Computed values

Task: estimate the TASK result for oxygen vacancy (V_O) close to the interface between amorphous Al2O3 and amorphous In3GaZn2O8 (site with 2 Al and 1 In neighbors in amorphous Al2O3, 2.0 Å away from interface 1) (remark: one site in one model; a nearby site is lower; a lower state of another sort isn't counted; includes a wider rearrangement of the stack; not converged with the cell's size; a lower structure may be missing; the same calculation in HSE06 missed its lab check).
Answer: ε(+2/0) − E_VBM, a-In3GaZn2O8 1.79 eV

Q: What does r2SCAN meta-GGA give for an O vacancy near the interface of amorphous HfO2 on amorphous In3GaZn2O8 (1.2 Å into the amorphous In3GaZn2O8 from interface 1) (remark: one site in one model; one charge is only metastable; the glass itself may hold the carrier; the defect moves or rebonds away from this site; a lower structure may be missing; the same calculation in HSE06 missed its lab check)?
A: The ε(+2/+1) − E_VBM, a-In3GaZn2O8 is 2.05 eV and the ε(+2/0) − E_VBM, a-In3GaZn2O8 is 1.43 eV.